Calculated properties

## hexagonal WRh$_{5}$ in #189
hybrid DFT (HSE06) results
DOS near E$_{F}$ (about ±0.4 eV): 0.745 states/eV per atom

## ZrTa2Pt2Se10 in P-3m1, neutral Se vacancy (site 5 of 5), 45-atom cell
DFT (r2SCAN) results
DOS near E$_{F}$ (about ±0.4 eV): 0.323 states/eV per atom

## monoclinic Mo$_{8}$MgAl$_{39}$ in #5
hybrid DFT (HSE06) results
DOS near E$_{F}$ (about ±0.4 eV): 0.148 states/eV per atom

## L12 TiCo3 in Pm-3m, Fe substituting for Co, 1 in 24
DFT (PBEsol) results
DOS near E$_{F}$ (about ±0.4 eV): 1.344 states/eV per atom
spin polarisation of the electronic states near the Fermi level: -13.70 %
M$_{tot}$ per cell: 6.255 μB
maximum atom-resolved spin moment: 1.526 μB

## Zr6AlO in R-3, neutral O vacancy, 32-atom cell
SG4 results
DOS near E$_{F}$ (about ±0.4 eV): 0.990 states/eV per atom

## cubic TaRuPt$_{4}$ in #216
DFT (r2SCAN) results
DOS near E$_{F}$ (about ±0.4 eV): 0.698 states/eV per atom
spin polarisation of the electronic states near the Fermi level: -26.81 %
maximum atom-resolved spin moment: 1.762 μB

## δ-tungsten mononitride
optB88-vdW results
DOS near E$_{F}$ (about ±0.4 eV): 0.523 states/eV per atom

## HfSbS$_{4}$, F$_\text{S}$ (next to 2 Hf and 1 Sb) in a sheet, on 1 of 24 sublattice sites
HSEsol results
DOS near E$_{F}$ (about ±0.4 eV): 0.157 states/eV per atom

## monoclinic Sc$_{2}$CrC$_{2}$ in #12
hybrid DFT (HSE06) results
DOS near E$_{F}$ (about ±0.4 eV): 0.394 states/eV per atom

## FeCo2Ga in Fm-3m, Cr substituting for Fe, 25% Cr
hybrid DFT (HSE06) results
DOS near E$_{F}$ (about ±0.4 eV): 0.480 states/eV per atom
spin polarisation of the electronic states near the Fermi level: -52.52 %
M$_{tot}$ per cell: 25.33 μB
maximum atom-resolved spin moment: 3.301 μB

## monoclinic CaMgHg$_{2}$Al$_{2}$ in #12
DFT (PBEsol) results
DOS near E$_{F}$ (about ±0.4 eV): 0.371 states/eV per atom

## L21 HfAu$_{2}$In, Pb$_\text{In}$, on 1 of 8 sublattice sites
DFT (PBEsol) results
DOS near E$_{F}$ (about ±0.4 eV): 0.342 states/eV per atom

## monoclinic Ba$_{3}$AlSb$_{2}$SO$_{8}$ in #8, intermediate pair configuration
SG4 results
DOS near E$_{F}$ (about ±0.4 eV): 0.098 states/eV per atom

## tetragonal MgLa$_{2}$Pd$_{2}$ in #127
r2SCAN+D3(BJ)-ATM results
DOS near E$_{F}$ (about ±0.4 eV): 0.657 states/eV per atom

## Cu3Au-type Ni$_{3}$In
DFT-LDA results
DOS near E$_{F}$ (about ±0.4 eV): 1.240 states/eV per atom
spin polarisation of the electronic states near the Fermi level: -19.45 %
maximum atom-resolved spin moment: 0.194 μB

## Ag9In2Ga in P4/mmm, neutral In vacancy, 24-atom cell
DFT (PBEsol) results
DOS near E$_{F}$ (about ±0.4 eV): 0.311 states/eV per atom

## hexagonal ordered NbS$_{0.5}$Se$_{1.5}$ in #187
GAM results
DOS near E$_{F}$ (about ±0.4 eV): 0.739 states/eV per atom

## monoclinic WMo$_{8}$Pt$_{3}$ in #10, V$_\text{Pt}$[0] (next to 12 Mo), supercell size: 24 atoms
hybrid DFT (HSE06) results
DOS near E$_{F}$ (about ±0.4 eV): 0.714 states/eV per atom

## rhombohedral Cu$_{2}$ZnO$_{4}$ in #160, V$_\text{O}$[0] (site 2 of 4), supercell size: 28 atoms
hybrid DFT (HSE06) results
DOS near E$_{F}$ (about ±0.4 eV): 0.280 states/eV per atom

## hexagonal Ag$_{2}$In in #189, Cd$_\text{In}$ (site 1 of 2), 11.1% Cd-doped
OFR2 results
remark: doubtful: the k-mesh, or the interpolation on it, may be too coarse
DOS near E$_{F}$ (about ±0.4 eV): 0.257 states/eV per atom

## orthorhombic Pd$_{5}$CuIn$_{2}$ in #55
hybrid DFT (HSE06) results
DOS near E$_{F}$ (about ±0.4 eV): 0.235 states/eV per atom

## tetragonal TiNbCo$_{5}$Al in #123
DFT (r2SCAN) results
DOS near E$_{F}$ (about ±0.4 eV): 0.439 states/eV per atom
spin polarisation of the electronic states near the Fermi level: -10.72 %
maximum atom-resolved spin moment: 1.270 μB

## tetragonal TiNb$_{7}$ in #139, Hf$_\text{Nb}$ (site 1 of 3), on 1 of 28 sublattice sites
r2SCAN+SOC results
DOS near E$_{F}$ (about ±0.4 eV): 1.465 states/eV per atom

## Ti5Mo3C2N2 in C2
DFT-LDA results
DOS near E$_{F}$ (about ±0.4 eV): 0.649 states/eV per atom